Calculated properties

| Formula | Symmetry | Case | Theory | Remark | Principal ²⁷Al hyperfine value (smallest in size) [MHz] | Principal ²⁷Al hyperfine value (middle in size) [MHz] | Principal ²⁷Al hyperfine value (largest in size) [MHz] |
|---|---|---|---|---|---|---|---|
| wurtzite AlN | P63mc | Sc on Al's site next to Ti on Al's site, charge -1, spin 1, about Cs symmetry, nucleus: Al with 4 N at 1.84 to 1.90 Å, 3.16 Å from the atom with the most spin, mean of 2 alike | DFT-HSE06 | the isotropic part lacks core polarization | 4.19 | 4.66 | 6.14 |
| α-alumina | - | Cl_{O}-La_{Al} complex, charge 0, spin 1/2, about C1 symmetry, nucleus: Al with 6 O at 1.85 to 2.11 Å, 2.95 Å from the atom with the most spin | DFT-HSE06 | this charge is never the stable one; the isotropic part lacks core polarization | 527 | 529 | 574 |